LDA run on rhombohedral ordered Sn0.25Ge0.75 (R3m, #160) (remark: doubtful: it includes the strain energy of another functional's geometry) finished: formation energy = 0.0 eV atom⁻¹